* Zr3MoRh2 [P4/mmm], neutral Mo-on-Zr antisite (8-fold site), 24-atom cell: SCAN density of electronic states g(E) within roughly 0.4 eV on either side of the Fermi level 0.809 states/eV per atom
* La3Pt3Ge [P-1], (010) slab, 10.9-Å-thick slab: DFT (r2SCAN) vacuum work function 2.56 eV